[optB88-vdW//r2SCAN+rVV10] bare Co(0001), reaction MoO2Cl2 → MoO2Cl* + Cl* at a full inhibitor layer of acetylacetone (enol) (bound by Hacac → C5H7O2* + ½ H2; 2.7 per nm²), 1.47 nm² cell (remark: not checked against measurements): ΔE_rxn (separated reactants → adsorbed products) = -0.61 eV
[HSE06] Al7BN8 in Cm, Na_i center, alloy with an ordered atomic arrangement (remark: this charge state isn't settled): nearest-neighbour distance dNN of Na (neighbour: B), charge -1 = 2.04 Å
[PBEsol] OH-terminated α-Al2O3(0001) with 15.3 bridging OH nm⁻², band of the O-H stretch of hydrogen-bonded OH bonded to two Al and Hf (2 modes per cell) at the reacting site before the step O-HfCl3* + H2O → O-HfCl2(OH)* + HCl (earlier: HfCl4 binds at O-H and loses Cl as HCl), in-plane cell area of 1.4 nm² (remark: not checked against measurements): infrared intensity per cell for polarization perpendicular to the surface = 15 km/mol
[transition-state theory on HSE06-D3(BJ)//r2SCAN+rVV10] amorphous SiO2 film surface with an areal OH density of 4.1/nm², 1-hexyne adsorbed, A = 1.45 nm² per cell (remark: not checked against measurements; one patch of a glass that a learned potential made; the slab has a lower form): activation energy of non-dissociative desorption at 250 °C (Arrhenius) = 0.91 eV, decadic logarithm of the molecular desorption rate constant in s⁻¹ at 150 °C = 6.4, decadic logarithm of the molecular desorption rate constant in s⁻¹ at 250 °C = 8.5, decadic logarithm of the molecular desorption rate constant in s⁻¹ at 350 °C = 9.9, decadic logarithm of the molecular desorption rate constant in s⁻¹ at 450 °C = 10.9
[r²SCAN] monoclinic HfO2 in P21/c, vacancy of Hf, charge -4, atom: O with 2 Hf at 1.93 to 1.99 Å, 2.1 Å from the defect: ground-state Bader charge of O = -1.20 e, change in O Bader charge relative to the perfect crystal = 0.09 e
[ωB97M-V//ωB97X-D3(BJ)] ionizing collision of an electron with a free NiCl2(OH2) molecule producing NiCl(OH2) + Cl⁺ + 2e (remark: not checked against measurements; the double hybrid and the other functionals disagree): minimum energy thermochemically required for the reaction at 0 K = 16.36 eV
[ωB97M-V/SMD//B3LYP-D4] the first intermediate in the aqueous cleavage of the Si-Si bond of SiH(OSiH3)(SiH3)-SiH3 (a cluster model of silicon's native oxide) by water, 3 further explicit waters, in pure water, associative path; at this point: adduct: Wiberg index of the scissile Si–Si bond to the leaving group = 0.94, net atomic charge of the silicon centre from intrinsic atomic orbitals = 0.76 e, IAO charge q(Si) of the leaving atom = 0.33 e
[PBE0-D3(BJ)//ωB97X-D3(BJ)] gas-phase dissociative electron attachment e⁻ + Nb(NMe2)5 → Nb(NMe2)4 + NMe2⁻ (remark: not checked against measurements): minimum energy thermochemically required for the reaction at 0 K = 1.58 eV
[PBEsol on r2SCAN geometries] ruthenium monoaluminide in Pm-3m, Ni diffusion by exchange with a vacancy, Al-site substitutional–vacancy pair, vacancy also on the Al site (remark: not checked against measurements; a lower, disordered structure isn't counted; the vacancy wasn't relaxed in its final electronic state): vacancy–solute binding energy, positive for attraction = 0.18 eV
[RPBE] interstitial F at the (131) twin grain boundary in C54-phase TiSi2, 0.73 nm² of boundary area per solute atom, cell axes in order of increasing length a, b, c (remark: not checked against measurements): free-surface minus interface segregation energy per solute atom (Rice-Wang, negative = embrittling), with the most stable site on either fracture surface = -3.82 eV
[LDA] Ga-doped wurtzite Al0.67Sc0.33N with Ga on 16.7% of cation sites, (0001) film, +1% biaxial strain, Al24Sc16Ga8N48 SQS cell, homogeneous polarization switching via the h-BN-like structure: half the switched polarization along c = 104.8 μC/cm2
[r2SCAN+rVV10] wurtzite ZnO with Cd on 25% of the cation sites, (0001) film at +3% biaxial strain, one quasi-random Zn36Cd12O48 cell, single domain (remark: this method missed its lab check): piezoelectric strain coefficient d33,f of a clamped thin film, normal to the film plane = 15.86 pm/V
[HSE06] bixbyite diindium trioxide in Ia-3, Hg_In center, minimum-energy configuration at every charge state (remark: not checked against measurements): P_min (q = +1, EF at VBM), lowest principal value of the elastic dipole tensor Pij (P > 0 for expansion) = -1.6 eV, middle eigenvalue of the elastic dipole tensor, charge state +1, EF at the valence band maximum (positive for lattice expansion) = 4.6 eV, largest principal value of the elastic dipole tensor in charge state +1 with the Fermi level at the VBM (positive for lattice expansion) = 9.1 eV
[HSE06] wurtzite zinc monoxide in P63mc, Pt_Zn center: q_max (stable charge states) = 2 e, lowest thermodynamically stable charge state = -1 e
[B2GP-PLYP-D3(BJ)//ωB97X-D3(BJ)] gas-phase dissociative ionization e⁻ + SnH3(SMe) → SnH2(SMe) + H⁺ + 2 e⁻ (remark: not checked against measurements): minimum energy thermochemically required for the reaction at 0 K = 16.58 eV
[BEEF-vdW on rescaled rev-vdW-DF2 geometries] inward diffusion of B at the Al-terminated θ-CuAl2(001) surface, 1.4 B atoms/nm², from its most stable site on the surface to that up to 2.15 Å deep (remark: not checked against measurements): ZPE-uncorrected overall barrier = 1.03 eV
[HSE06 on r2SCAN geometries] amorphous InGaZnO4 quenched at 3 K/ps, Ga atom (bonded to 4 O at 1.80 to 1.89 Å), undefected host, quenched structure no. 4 (remark: such values missed their lab check; a learned potential made the glass): C_Q (e²qQ/h) of ⁷¹Ga = -20.1 MHz
[r2SCAN-D4//PBE0-D3(BJ)] the gas-phase reaction ZnCl(OSiH3) → ZnCl + OSiH3 (remark: not checked against measurements): bond dissociation enthalpy at 298 K = 404.9 kJ/mol
[r²SCAN] amorphous InGaZnO_x (In/Ga/Zn molar ratio 2/3/1), In atom (bonded to 6 O; 2.42 Å from the defect) at an O vacancy holding two H (charge 0; as two H on metals; the missing O was bonded to 2 In, 1 Ga and 1 Zn; nearest metals In at 1.8 Å, Ga at 2.1 Å, Zn at 2.4 Å, In at 2.4 Å and In at 3.4 Å) (remark: such values missed their lab check, which had only other elements; a learned potential made the glass): ¹¹⁵In NMR quadrupolar coupling parameter C_Q = -287 MHz, quadrupolar asymmetry = 0.41
[rev-vdW-DF2] Sn_Co in CoAl(110) (Al/Co-terminated, site depth 2.1 Å) (remark: this method missed its lab check on pure metals; metastable, as a structure with a displaced host atom lies over 1 eV lower): substitution energy (Sn taken from solid α-Sn, Co returned to ferromagnetic solid Co) = 2.71 eV, impurity segregation energy, E(this site) − E(same site type 4.1 Å deep) = -1.28 eV
[rev-vdW-DF2] reaction MoO2Br2(g) + H2(g) → Mo(s) + O2(g) + 2 HBr(g) (remark: this method missed its lab check, putting depositions too far uphill): electronic energy change of the reaction, ΔE = 5.48 eV, Gibbs free energy of reaction at 200 °C and 1 bar partial pressure of each gas = 4.79 eV, Gibbs free energy of reaction at 300 °C and 1 bar partial pressure of each gas = 4.66 eV, Gibbs free energy of reaction at 400 °C and 1 bar partial pressure of each gas = 4.53 eV
[collision-limit rate theory on PBE0-D3(BJ)//ωB97X-D3(BJ)] the gas-phase abstraction MoO2I2 + SiH3 → MoO2I + SiH3I (remark: not checked against measurements; no saddle was found, and the real rate may be far lower): log10 k∞ at 100 °C (upper limit, k∞ in cm³ molecule⁻¹ s⁻¹) = -9.4, log10 k∞ at 200 °C (upper limit, k∞ in cm³ molecule⁻¹ s⁻¹) = -9.3, log10 k∞ at 300 °C (upper limit, k∞ in cm³ molecule⁻¹ s⁻¹) = -9.3, log10 k∞ at 400 °C (upper limit, k∞ in cm³ molecule⁻¹ s⁻¹) = -9.3
[harmonic transition-state theory on RPBE//rev-vdW-DF2] elementary step C6H6* + O* → cyclo-CCHCHCHCHCH* + OH* over Ru(10-11): log10 of the forward rate constant in site⁻¹ s⁻¹ at 200 °C and unit coverages = -2.6, log10 of the forward rate constant in site⁻¹ s⁻¹ at 300 °C and unit coverages = 0.1, log10 of the forward rate constant in site⁻¹ s⁻¹ at 400 °C and unit coverages = 2.1, log10 of the reverse rate constant in s⁻¹ at 300 °C, per site at unit coverages = 4.7
[r²SCAN] titanium diboride in P6/mmm, H bound to the B vacancy, H coordinated by 1 B: Bader charge on H = -0.54 e, QTAIM atomic basin volume of H = 4.2 Å³